Computed values

At the transition-state theory on r²SCAN+rVV10 (no better than guessing on published processes) level, the initial uptake of tetrakis(dimethylamido)titanium after the inhibitor (dimethylamino)trimethylsilane (100 Pa; a full layer wherever it stays) on bare Ru(0001) vs. amorphous Si3N4, NH2 and NH densities 4.3 and 4.3 nm⁻² (precursor partial pressure 10 Pa) (remark: this method missed its lab check on sticking probabilities; first steps on ideal surfaces, not a film's selectivity; one patch of a glass that a learned potential made; the limits are for a further step that takes 1 s or no time; the slab has a lower form; this approach missed its lab check on selectivity; uptake on Ru(0001) may be too high) shows a lower limit of log10 of the uptake rate on Ru(0001) over that on Si3N4 (150 °C) of -13.0, a lower limit of log10 of the uptake rate on Ru(0001) over that on Si3N4 (250 °C) of -11.1, a lower limit of log10 of the uptake rate on Ru(0001) over that on Si3N4 (350 °C) of -9.7, a upper limit of log10 of the uptake rate on Ru(0001) over that on Si3N4 (150 °C) of -11.6, a upper limit of log10 of the uptake rate on Ru(0001) over that on Si3N4 (250 °C) of -9.8 and a upper limit of log10 of the uptake rate on Ru(0001) over that on Si3N4 (350 °C) of -8.6.